Within r²SCAN+rVV10, the reaction Mo(PhEt)2 → C16H19Mo* + H* (by C-H scission, on the surface's metal atoms; Mo(PhEt)2 = bis(ethylbenzene)molybdenum) at a full inhibitor layer of pyridine (bound by pyridine → C5H4N* + ½ H2; 4.5 per nm²), less one molecule per cell, on pristine TiN(100) (supercell area of 1.78 nm²) (remark: an unconfirmed saddle) is found to have a Bader charge on the reacting C atom in the transition state of -0.33 e and a Bader charge on the reacting H atom in the transition state of 0.22 e.
Within optB88-vdW//rev-vdW-DF2, CH₂CH₂CCCHCHC on the (211) surface of iridium (remark: the same calculation in rev-vdW-DF2 missed its lab check) is found to have a formation energy with CH₄(g) and H₂(g) as reference states of 5.96 eV.
The band of the in-plane vibration of H bonded to three Cu (2 modes per cell) at the reacting site after the step EtSH → SEt* + H* (EtSH dissociates at a bond to H) on bare Cu(111) (0.9 nm² cell) was studied in r²SCAN+rVV10 (remark: such values missed their lab check in r2SCAN+rVV10; the product may have lower forms), where its intensity-weighted mean harmonic frequency equals 821 cm^-1 and its harmonic frequency with H replaced by D equals 581 cm^-1.
The reaction [C2H3O2]* + Ti(NMe2)4 → NMe2* + [C2H3O2]Ti(NMe2)3* (Ti(NMe2)4 = tetrakis(dimethylamido)titanium) at a full inhibitor layer of acetic acid (bound by AcOH → C2H3O2* + ½ H2; 7.6 per nm²) on pristine Ru(0001) (supercell area of 1.57 nm²) was studied in rev-vdW-DF2//r²SCAN+rVV10 (remark: not checked against measurements; a surface atom is drawn up, over an unknown barrier; from a constrained structure, not a true saddle; its electronic state is in doubt), where its ETS − E(separated reactants) equals 5.88 eV and its activation barrier from the adsorbed state equals 6.35 eV.
the reaction BC* → B* + C* on Si-terminated MnP-type RhSi(011) (axes b < a < c) was studied in RPBE//rev-vdW-DF2 (remark: not checked against measurements), where its ΔE of reaction with adsorbates at infinite separation equals 1.01 eV.
the antipolar Pbca phase of ZrO₂ with 37.5% Ce substitution on the cation sublattice (zero stress, one Zr₂₀Ce₁₂O₆₄ special quasirandom structure (SQS)) was studied in r²SCAN+rVV10 (remark: the antipolar phase is strongly distorted), where its CN_eff(Ce) equals 7.2, its average bond distance of Ce to its bonded neighbors equals 2.301 Å, its CN_eff(Zr) equals 6.7, its average bond distance of Zr to its bonded neighbors equals 2.161 Å, its CN_eff(O) equals 3.4 and its average bond distance of O to its bonded neighbors equals 2.203 Å.
Within PBE0-D3(BJ)/SMD//B3LYP-D4 with 12 explicit outer waters, the aqueous equilibrium [WO4]²⁻ + C2H5NO2 ⇌ [WO3(C2H4NO2)(OH)]²⁻ (ligand, in any protonation state: glycinate) (remark: not checked against measurements, and ωB97M-V/SMD's mean absolute error on binding constants is 1.8 log units) is found to have a log K value for the reaction at 25 °C of -3.3.
a single gas-phase pair of neutral S and Rh atoms (lowest electronic state found, unrestricted calculation) was studied in scalar-relativistic r²SCAN (remark: spin-contaminated, so the true ground state's may differ), where its excess of α over β electrons at an interatomic distance of 0.3 Å equals 3.
The reaction [C4H11N]* + HfCl4 → [C4H11N]·HfCl4* at a full inhibitor layer of butylamine (bound by BuNH2 → C4H11N*; 1.7 per nm²) on amorphous Si3N4 with 4.3 NH2 and 4.3 NH per nm² (1.16 nm² cell, gas at 10 Pa) was studied in transition-state theory on optB88-vdW//r²SCAN+rVV10 (remark: not checked against measurements; an unconfirmed saddle; its edge-sharing tetrahedra may be unusually reactive; one patch of a glass that a learned potential made; the reference layer relaxed to a lower form; the slab has a lower form; with estimated vibrations), where its log10 of the rate constant from the adsorbed state in s⁻¹ at 250 °C equals -1.4.
the fragmentation of adsorbed SiCl₃CH₂CHCH₂ into CH₂CHCH₂ and SiCl₃ adspecies on Si-terminated NiSi₂(111) was studied in harmonic transition-state theory on RPBE//rev-vdW-DF2, where its log10 k_fwd (s⁻¹) at 200 °C equals -2.6, its log10 k_fwd (s⁻¹) at 300 °C equals 0.2, its log10 k_fwd (s⁻¹) at 400 °C equals 2.2, its log10 of the reverse rate constant in s⁻¹ at 300 °C, per site at unit coverages equals -2.4 and its log10 γ at 300 °C, γ = reaction probability per gas-surface collision equals -19.7.
Within RPBE//rev-vdW-DF2, the reaction CH3C* → CH3* + C* on Al/Ir-terminated IrAl(110) (remark: not checked against measurements) is found to have a ΔE of reaction with adsorbates at infinite separation of 1.45 eV.
An interstitial Ti atom in 4H-SiC [P6₃mc] (net magnetization 3 μB (q = +1), 2 μB (q = 0)) was studied in DD-r²SCAN (remark: the spin is unsure; such values missed their lab check), where its vertical PL energy, conduction band electron captured by the defect at q = +1 equals 0.24 eV, its Franck-Condon photoionization energy for electron release from charge 0 equals 0.81 eV, its vertical photoluminescence energy for hole capture at charge 0 equals 2.70 eV and its vertical absorption energy for exciting a valence band electron to the defect at charge +1 equals 3.26 eV.
An O atom (bonded to 1 In, 2 Ga and 1 Zn; 3.63 Å from the defect) at interstitial H (charge +1; as a hydroxyl; nearest metals Ga at 2.3 Å, Zn at 2.6 Å, Zn at 2.7 Å, Ga at 2.9 Å and In at 3.1 Å) in amorphous InGaZnO4 of low density (5.53 g/cm³) was studied in r2SCAN (remark: not checked against measurements; a learned potential made the glass; without the cell's charged background, about 0.2 eV higher per unit of positive charge; with the core hole its sign may differ), where its initial-state O 1s core-level shift (CLS) from the mean O binding energy in the defect-free film equals 0.34 eV and its O 1s binding energy shift in the initial-state approximation, relative to the same atom without the defect equals 0.16 eV.
Within ωB97M-V//r²SCAN+rVV10, the ligand transfer F* + AlCl(CH3)2 → CH3* + AlFCl(CH3), which hands CH3 to a top Hf atom (originally bonded to 5 F and 3 O; already with 2 CH3 in place of as many F) on F-terminated m-HfO₂(1̄11) (18.3 F nm⁻²) (cell area 1.31 nm²) (remark: not checked against measurements; the starting surface has a lower form; the surface is metastable, as it has a lower form) is found to have an E_ads before reaction (negative = bound) of -1.48 eV.
Ta on Mo's site beside an adatom of H in free-standing monolayer 2H-MoSe2 was studied in HSE06 (remark: the same atoms are lower as another defect; such sites, shapes and spins missed their lab check), where its total spin magnetization for charge state +1 equals 1 μB, its d(Ta–Se) to the nearest neighbour at q = +1 equals 2.53 Å, its Bader net charge on tantalum in charge state +1 equals 1.67 e, its d(H–Se) to the nearest neighbour at q = +1 equals 1.68 Å, its height of the H atom above the outermost atomic plane (q = +1) equals 0.16 Å and its Bader net charge on hydrogen in charge state +1 equals -0.05 e.
An O atom (bonded to 3 W of the surface) of reacted MoOCl4 (split into Cl2Mo (on W), O (on W) and 2 × Cl (on W)) on bare W(110) surface (at a coverage of 0.88/nm²) was studied in r²SCAN on r²SCAN+rVV10 geometries (remark: other products may be lower), where its Bader atomic charge q(O) in the electronic ground state equals -1.15 e, its O Bader charge (core-hole state, incl. hole charge) equals -0.78 e and its Bader electrons gained by the adsorbate upon core-hole creation (overestimates the charge transfer) equals 0.67.
Within r²SCAN+rVV10//rev-vdW-DF2, OH/Pt(111) (A = 1.29 nm²) (remark: at best metastable in rev-vdW-DF2; lies above a mixture of thinner and denser layers in rev-vdW-DF2) is found to have an adsorbate formation energy averaged over the layer, 4.7 nm⁻², with chemical potentials set by H₂O(g) and H₂(g) of 0.40 eV.
Within PBEsol, wurtzite ZnO doped with 33.3% Mg on the cation sites ((0001) growth plane, -3% biaxial strain, disorder represented by a single quasi-random Zn₃₂Mg₁₆O₄₈ supercell) (remark: not checked against measurements) is found to have a lattice parameter a of 3.147 Å and a c lattice parameter of 5.333 Å.
Ru_i in amorphous W₃₉Si₂₃N₃₈ (relaxed from the largest voids, site-averaged) was studied in r2SCAN (remark: a learned potential made the glass), where its Ru Bader charge in the transition state for the lowest-barrier migration hop equals -0.01 e, its atomic volume of Ru from Bader analysis, saddle point of the easiest hop equals 16.9 Å³, its μ(Ru) at the saddle point, lowest-barrier hop equals 0.4 μB and its dNN(Ru) at the saddle point of the lowest-barrier hop equals 2.09 Å.
Within r²SCAN-D4/SMD//B3LYP-D4, the H₂PO₄⁻-induced splitting of the Si–N bond of the water-solvated silicon nitride cluster Si(OH)₃-N(SiH₃)₂ (3 added explicit waters, c(etchant) = 1 mol/L, along the associative path) (remark: this method missed its lab check) is found to have a Gibbs free energy of association of the separated reactants into the reactant complex at 25 °C of -0.1 kJ mol⁻¹, a G_rel of the 1st TS (forming Si–O bond, 25 °C, zero at separated reactants) of 34.7 kJ mol⁻¹, a Gibbs free energy of the first intermediate (adduct) relative to the separated reactants at 25 °C of 31.4 kJ mol⁻¹, a relative Gibbs energy of TS2 (hydrogen transfer, 25 °C, separated reactants as zero) of 56.8 kJ mol⁻¹, a ΔG of the second intermediate vs. separated reactants (adduct, 25 °C) of 22.2 kJ mol⁻¹ and a TS3 free energy vs. free reactants (Si-N bond rupture, 25 °C) of 22.5 kJ mol⁻¹.
Within HSE06, wurtzite Ga₀.₇₅Sc₀.₂₅N doped with 2.08% Y on the cation sites (zero stress, one Ga₃₅Sc₁₂YN₄₈ special quasirandom structure (SQS)) (remark: not checked against measurements) is found to have a lattice parameter a of 3.286 Å and a c lattice parameter of 5.211 Å.
Within ωB97M-V/SMD//B3LYP-D4 with 12 explicit outer waters, the aqueous-phase deprotonation step [Ti(C₂O₄)(OH)₂(H₂O)₂] → [Ti(C₂O₄)(OH)₃(H₂O)]⁻ + H⁺ (ligand, in any protonation state: oxalate) (remark: this method missed its lab check; the method's mean absolute error on like measurements is 1.6 log units) is found to have an acidity constant pK_a at 25 °C of 2.9 and a standard Gibbs energy of reaction (ΔrG°) at 25 °C of 16.7 kJ mol⁻¹.
Li and In co-doped wurtzite ZnO (4.17% and 4.17% of cation sites, respectively) (zero stress, one Zn₄₄Li₂In₂O₄₈ special quasirandom structure (SQS)) was studied in r²SCAN+rVV10 (remark: not checked against measurements), where its longitudinal acoustic velocity along c (open circuit) equals 6.30 km s⁻¹.
single Cu atom on suspended monolayer h-BN with a B monovacancy, 6% biaxial tension applied was studied in r²SCAN+rVV10 (remark: this method missed its lab check), where its Eb at the lowest-energy site, relative to the free atom (positive = bound) equals 6.90 eV, its transition-state energy relative to the isolated atom, for passage through the sheet equals -6.68 eV, its relative energy of the deepest site (zero: Cu atom in its bulk) equals -2.76 eV, its energy relative to bulk Cu at the transition state for passing through equals -2.55 eV, its energy at the global minimum site vs. adatom on the pristine sheet equals -6.18 eV and its energy difference between the penetration transition state and an adatom on the pristine sheet, positive if the transition state is higher equals -5.96 eV.